First-principles data

Task: estimate the HSE result for Cs$_{2}$OsO$_{4}$Cl$_{2}$ (R3m, rhombohedral).
Answer: calculated least direct gap 2.51 eV

Task: estimate the r²SCAN result for RbMnCl$_{4}$ (R$\bar{3}$, rhombohedral).
Answer: calculated least direct gap 1.45 eV

Q: What does HSE06+D3 give for As$_{2}$Se$_{2}$S (Cmc2$_{1}$, orthorhombic)?
A: The calculated least direct gap is 2.01 eV, the density is 4.54 g/cm³ and the energy above competing phases is 46 meV/atom.

Experimentally, As2Te3 (C2/m) has a band gap of 1.0 eV (monoclinic, 0 K).
Q: What does HSE give for alpha-As2Te3 (C2/m)?
A: The calculated least direct gap is 0.88 eV.

Experiment gives TlF (Pbcm) a density of 8.36 g/cm³ (293 K).
Q: What does PBE0 give for thallium monofluoride (TlF) (Pbcm, orthorhombic)?
A: The calculated least direct gap is 5.17 eV and the density is 7.41 g/cm³.

Task: estimate the HSE result for PbSnF$_{6}$ (R$\bar{3}$, rhombohedral).
Answer: calculated least direct gap 7.08 eV

As measured, AgI (wurtzite, P63mc) has a band gap of 2.8 eV (300 K).
Q: What does HSE give for silver monoiodide (AgI) (P3m1, trigonal)?
A: The calculated least direct gap is 2.63 eV.

As measured, LiCdP (half-Heusler, F-43m) has a band gap of 1.3 eV.
Q: What does HSE give for LiCdP (Pnma, orthorhombic)?
A: The calculated least direct gap is 1.49 eV.